Simulation summary

TiMnSi2(110) surface in #55; r2SCAN; work function φ: 4.16 eV